{"formula": "In-Zn-O in the amorphous phase (In:Zn at. ratio 2:1)", "case": "In atom (bonded to 5 O; to 6 O without the defect; 2.10 Å from the defect) at an O vacancy holding one H (charge -1; as H on metal; the missing O was bonded to 3 In; nearest metals In at 1.5 Å, In at 2.1 Å, In at 2.4 Å, Zn at 2.4 Å and In at 3.6 Å)", "xc": "r²SCAN", "remark": "not checked against measurements; a learned potential made the glass; it may ionize in a larger cell; metals trap two of the electrons, and in HSE06 such forms are almost never as stable as charge +1; includes a lasting rearrangement of the glass; without the cell's charged background, about 0.2 eV higher per unit of positive charge; with the core hole its sign may differ", "initial-state In 1s core-level binding energy shift relative to the In average in the defect-free film [eV]": 0.28, "initial-state indium 1s core-electron binding energy minus that of the same atom without the defect [eV]": 0.41}
{"formula": "aqueous cleavage of the Ti-N bond of Ti(OOH)(OH)2-NHTi(OH)3 (a cluster model of titanium nitride in peroxide) by OH⁻", "case": "3 additional explicit water molecules, 1 M etchant, hydrolysis", "xc": "ωB97M-V/C-PCM//B3LYP-D4", "remark": "this method missed its lab check; the change with temperature is unreliable; the metal has fewer neighbors than in many solids, so may react far more easily than its film; the metal may hold too few waters; ωB97M-V's barriers on metals are below measured ones; forms with a further bridge, which can be much lower, were left out", "log10 of the per-bond transition state theory rate in s⁻¹ at 80 °C in 1 M etchant": 12.6}
{"formula": "the reaction WF5* + AlH3F* → WHF5* + AlH2F* on W(110)", "xc": "harmonic transition-state theory on RPBE//rev-vdW-DF2", "remark": "only an estimate, as no saddle converged; further bonds break past the saddle", "log₁₀(k1/s⁻¹), forward step, per site with θ = 1 for each adsorbed reactant, T = 200 °C": 1.1, "log₁₀(k1/s⁻¹), forward step, per site with θ = 1 for each adsorbed reactant, T = 300 °C": 3.2, "log₁₀(k1/s⁻¹), forward step, per site with θ = 1 for each adsorbed reactant, T = 400 °C": 4.6, "300 °C reverse rate constant per site at unit coverages, log10(k/s⁻¹)": 12.4}
{"formula": "cation-codoped polar orthorhombic HfO₂ containing Lu (12.5% of cation sites) and Ta (12.5% of cation sites)", "case": "fully relaxed, single Hf₂₄Lu₄Ta₄O₆₄ SQS", "xc": "r2SCAN+rVV10", "average dynamical charge of Lu, Born (transverse) [e]": 3.90, "average dynamical charge of Hf, Born (transverse) [e]": 5.23, "average dynamical charge of Ta, Born (transverse) [e]": 6.21, "average dynamical charge of O, Born (transverse) [e]": -2.59}